Calculated properties

formula; space group; system; method; remark; result
SrBiSe2F; P4/nmm, No. 129; ultrathin sheet, 2-layer; HSE06+D3; -; calculated band-gap energy 0.71 eV
Rh-Cu-Al compound Rh2CuAl8; C2/m, No. 12; (010) surface, 6.8 Å slab; PET-MAD-S 1.6 (machine-learned potential); -; γ_surf 1.19 J/m^2
Fe2PtNi; R-3m; (11-20) surface, 3.9 Å film; PBEsol; -; work function Φ 4.76 eV
stannite copper zinc germanium selenide; I-42m, No. 121; Sb_{Se}, 1 in every 16 substituted; HSE06; doubtful: the k-mesh, or the interpolation on it, may be too coarse; ΔE_sub 1.70 eV
chromium arsenide Cr2As; P4/nmm, No. 129; (100) surface, 7.0 Å slab; PBEsol+DMFT; -; "max. long-lived d moment (PM state) 3.946 μ_B; maximum equal-time d-shell moment 4.096 μ_B"
Y2Ir4CuP3; P-4m2; -; r2SCAN-L; -; average DOS within approximately ±0.4 eV of the Fermi level 0.351 states/eV per atom
Zn3CdSSe2Te; Pm; -; PBEsol; -; "polycrystalline longitudinal elastic wave velocity vl 4.104 km/s; isotropic aggregate VS 2.098 km/s; Debye characteristic temperature from elastic data 241.8 K"
strontium calcium bismuth oxide SrCaBi2O6; R3, No. 146; -; PBEsol; -; E_f -1.92 eV per atom
scandium titanium antimonide Sc4TiSb5; I4/mmm, No. 139; (110) surface, 11.5 Å slab; PBEsol; -; work function Φ 4.19 eV
silver scandium aluminum oxide Ag3Sc2AlO6; C2/m, No. 12; -; MACE-MPA-0+D3(BJ) (machine-learned potential); -; E_f -2.31 eV per atom
lanthanum bismuth oxide LaBiO3; Pnma, No. 62; -; BEEF-vdW; doubtful; electron effective mass m* 1.05 m0
Sr-Au-Zn compound SrAu2Zn2; I4/mmm, No. 139; (100) surface, 4.2 Å slab; HSE06; doubtful: it includes the strain energy of another functional's geometry; γ_surf 0.79 J/m^2
AlGeTe3; P-31m, No. 162; -; r2SCAN+D3(BJ); -; E_f -0.29 eV per atom
RhAl3; Pnma; -; optPBE-vdW; -; calculated band-gap energy 0.00 eV
Mg2YPt9; P4/mmm; Cu substituting for Mg, 1 in 4; PBEsol; -; ΔE_sub 2.11 eV
cobalt(II) bromide; P-3m1, No. 164; -; mTASK; -; magnetization M 1.00 μB per atom
Mn2RuSn; F-43m; (110) surface, 6.4 Å film; LDA; doubtful: it includes the strain energy of another functional's geometry; γ_surf 2.33 J/m^2
Y-Au-In compound Y4Au5In; P4/mmm, No. 123; -; PET-MAD-S 1.6 (machine-learned potential); -; average volume per atom 22.8 A^3/atom
Co-Pd-Ni compound Co2Pd2Ni3; Imm2, No. 44; -; SOGGA; -; "average DOS within approximately ±0.2 eV of the Fermi level 1.146 states/eV per atom; spin polarisation near the Fermi level -74.29 %; maximum spin magnetic moment on a single atom 1.884 μ_B"
orthorhombic silicon diphosphide; Pnma, No. 62; ultrathin sheet, 3-layer; EV93; -; ionization potential 5.37 eV
RbC2O2; P-1; As substituting for C, 1 in 12; r2SCAN; -; "a-axis lattice constant 4.205 angstrom; ⟨dNN⟩ at the dopant site 1.716 angstrom"
rhombohedral Ni3Se2; R32; (10-10) surface, 8.6 Å film; MS1; -; average DOS within approximately ±0.2 eV of the Fermi level 0.546 states/eV per atom
Ge2Si10H3; -; sheet, with Cl for the outermost H; PBEsol; -; "mean nearest-neighbour distance 2.247 angstrom; separation of the outermost nuclei along the surface normal 14.60 angstrom; substituent–host NN distance in the slab 2.056 angstrom"
LaScAl2; P4/mmm; (110) surface, 7.5 Å film; r2SCAN; -; average DOS within approximately ±0.2 eV of the Fermi level 1.002 states/eV per atom